Q: What does r2SCAN+rVV10//rev-vdW-DF2 give for the elementary step RuO<sub>4</sub>* → RuO<sub>3</sub>* + O* on RuSi(110) (CsCl structure, Ru/Si termination) precovered with 14.4 Si nm⁻² (supercell area of 0.97 nm²) (remark: the same calculation in rev-vdW-DF2 missed its lab check on clean surfaces' barriers; the surface itself rearranges; the barrier may be far too high, as the top wasn't joined to the reactant; no saddle, as the path falls straight to the products; further bonds break past the saddle)?
A: The energy of the highest point on the proposed path relative to the gas-phase reactant is -8.66 eV.

Task: estimate the r2SCAN+rVV10//rev-vdW-DF2 result for the reaction Ru(chd)(CO)3* → Ru(chd)(CO)2* + CO* on Ru(10-15) precovered with 11.8 H per nm² (1.69 nm² cell, chd: 1,3-cyclohexadiene) (remark: the same calculation in rev-vdW-DF2 missed its lab check on clean surfaces' barriers; no saddle, as the path falls straight to the products; the top lies below the separated reactants or products).
Answer: energy of the highest point on the proposed path relative to the gas-phase reactant -3.08 eV

Task: estimate the r2SCAN+rVV10//rev-vdW-DF2 result for the decomposition of surface-bound RhCl(CO)<sub>2</sub> to surface-bound Rh(CO)<sub>2</sub> and Cl on Rh(211) already carrying 5.6 Cl adatoms per nm² (supercell area of 1.07 nm²) (remark: the same calculation in rev-vdW-DF2 missed its lab check on clean surfaces' barriers; any barrier to entering the layer is left out; no saddle, and the path may rise further; the slab's lower magnetic state isn't used).
Answer: energy of the highest point on the proposed path relative to the gas-phase reactant -3.35 eV

Q: What does RPBE//rev-vdW-DF2 give for the surface reaction WCl<sub>6</sub>_ad → WCl<sub>5</sub>_ad + Cl_ad on Si-terminated WSi<sub>2</sub>(112) (tetragonal phase) in the presence of 7.2 coadsorbed H per nm² (supercell area of 1.24 nm²) (remark: the layer rearranges into a higher form than its reference, and a lower one may exist; any barrier to entering the layer is left out; no saddle, and the path may rise further; the top lies below the separated reactants or products)?
A: The energy of the highest point on the proposed path relative to the gas-phase reactant is -0.76 eV.

Q: What does r2SCAN+rVV10//rev-vdW-DF2 give for the reaction Co(Me-amd)2* → Co(Me-amd)* + Me-amd* on Si-terminated CoSi2(111) precovered with 5.4 CH3 per nm² (1.49 nm² cell, Me-amd: N,N'-dimethylacetamidinate) (remark: the same calculation in rev-vdW-DF2 missed its lab check on clean surfaces' barriers; the barrier may be far too high, as the path may not begin at the reactant's lowest pose; the surface itself rearranges; the barrier may be far too high, as the top wasn't joined to the reactant; no saddle, as the path falls straight to the products; may be bound too weakly, as this method favours another spin)?
A: The energy of the highest point on the proposed path relative to the gas-phase reactant is -2.61 eV.

Task: estimate the rev-vdW-DF2 result for the reaction AlH(CH3)2* → Al(CH3)2* + H* on Al-terminated γ-TiAl(110) precovered with 3.7 CH3CH(CH3)O per nm² (supercell area of 1.37 nm²) (remark: this method missed its lab check on clean surfaces' barriers; the layer rearranges into a higher form than its reference, and a lower one may exist; the search may have missed a lower arrangement of the layer; the barrier may be far too high, as the top wasn't joined to the reactant; any barrier to entering the layer is left out; no saddle, as the path falls straight to the products; further bonds break past the saddle).
Answer: energy of the highest point on the proposed path relative to the gas-phase reactant -0.86 eV

Task: estimate the optB88-vdW//rev-vdW-DF2 result for the reaction BH2OC(CF3)(CHC(CF3)(O))* → BHOC(CF3)(CHC(CF3)(O))* + H* on Ir(111) (remark: the same calculation in rev-vdW-DF2 missed its lab check; the path may not begin at the reactant's pose; no saddle was found on the path).
Answer: energy of the highest point on the proposed path relative to the gas-phase reactant -2.15 eV

Q: What does optB88-vdW//rev-vdW-DF2 give for the MoSi<sub>2</sub>(112) surface reaction MoF<sub>6</sub>* → MoF<sub>5</sub>* + F* (tetragonal structure, Si-terminated slab, 14.5 at./nm² of preadsorbed F) (supercell area of 1.24 nm²) (remark: the same calculation in rev-vdW-DF2 missed its lab check on clean surfaces' barriers; the layer has a lower arrangement that the search missed; the surface itself rearranges; counts from the reactant's rearranged layer; the top may be too high, as its layer is in a higher form than the reactant's; may include a further rebuilding of the surface; any barrier to entering the layer is left out; no saddle was found on the path)?
A: The energy of the highest point on the proposed path relative to the gas-phase reactant is -0.70 eV.

Task: estimate the r2SCAN+rVV10//rev-vdW-DF2 result for IrCl(CO)<sub>3</sub>* → Ir(CO)<sub>3</sub>* + Cl* on Al/Ir-terminated IrAl(110) with 5.9 Cl per nm² already adsorbed (supercell area of 1.02 nm²) (remark: the same calculation in rev-vdW-DF2 missed its lab check on clean surfaces' barriers; the layer rearranges into a higher form than its reference, and a lower one may exist; the barrier may be far too high, as the top wasn't joined to the reactant; no saddle, as the path falls straight to the products).
Answer: energy of the highest point on the proposed path relative to the gas-phase reactant -1.83 eV

Q: What does RPBE//rev-vdW-DF2 give for the reaction SiH2(CH3)2* → SiH(CH3)2* + H* on Co(0001) (remark: it probably has a faster way to split; no saddle was found on the path; further bonds break past the saddle; the top lies below the separated reactants or products)?
A: The energy of the highest point on the proposed path relative to the gas-phase reactant is 0.18 eV.

Task: estimate the optB88-vdW//rev-vdW-DF2 result for the reaction Si2H6* → 2 SiH3* on Mo(110) precovered with 7.1 F per nm² (1.12 nm² cell) (remark: the same calculation in rev-vdW-DF2 missed its lab check on clean surfaces' barriers; the layer rearranges into a higher form than its reference, and a lower one may exist; no saddle, and the path may rise further).
Answer: energy of the highest point on the proposed path relative to the gas-phase reactant -2.85 eV

Q: What does optB88-vdW//rev-vdW-DF2 give for the reaction Ni(CH2CHCH2)(Cp)* → Ni(CH2CHCH2)* + (Cp)* on Ni-terminated δ-Ni2Si(100) (axes b < a < c) precovered with 5.7 CH3 per nm² (supercell area of 1.05 nm²) (remark: the same calculation in rev-vdW-DF2 missed its lab check on clean surfaces' barriers; the layer rearranges into a higher form than its reference, and a lower one may exist; any barrier to entering the layer is left out; no saddle, and the path may rise further)?
A: The energy of the highest point on the proposed path relative to the gas-phase reactant is -0.19 eV.

Q: What does rev-vdW-DF2 give for the splitting of surface-bound SiH<sub>3</sub>Cl into adsorbed SiH<sub>2</sub>Cl and one hydrogen adatom on the silicon-terminated (10-12) face of NbSi<sub>2</sub> precovered with 9.1 chlorine atoms per square nanometer (supercell area of 1.53 nm²) (remark: this method missed its lab check on clean surfaces' barriers; the layer has a lower arrangement that the search missed; the surface itself rearranges; counts from the reactant's rearranged layer; the top may be too high, as its layer is in a higher form than the reactant's; the search may have missed a lower arrangement of the layer; may include a further rebuilding of the surface; the barrier may be far too high, as the top wasn't joined to the reactant; no saddle, as the path falls straight to the products)?
A: The energy of the highest point on the proposed path relative to the gas-phase reactant is 0.36 eV.

Q: What does rev-vdW-DF2 give for the dissociation of adsorbed Al(C<sub>2</sub>H<sub>5</sub>)<sub>3</sub> into adsorbed Al(C<sub>2</sub>H<sub>5</sub>)<sub>2</sub> and C<sub>2</sub>H<sub>5</sub> on Al-terminated Al<sub>3</sub>Ti(110) with 10.0 preadsorbed Cl atoms per nm² (supercell area of 1.4 nm²) (remark: this method missed its lab check on clean surfaces' barriers; the layer has a lower arrangement that the search missed; the surface itself rearranges; may include a further rebuilding of the surface; no saddle was found on the path)?
A: The energy of the highest point on the proposed path relative to the gas-phase reactant is -0.11 eV.

Task: estimate the rev-vdW-DF2 result for the reaction Sc(MeCp)3* → Sc(MeCp)2* + (MeCp)* on Al/Sc-terminated Al3Sc(111) precovered with 10.3 Sc per nm² (supercell area of 2.03 nm²) (remark: this method missed its lab check on clean surfaces' barriers; a lower path, on which other bonds change too, may exist; no saddle, as the path falls straight to the products; a reactant or product has no intact minimum).
Answer: energy of the highest point on the proposed path relative to the gas-phase reactant -4.12 eV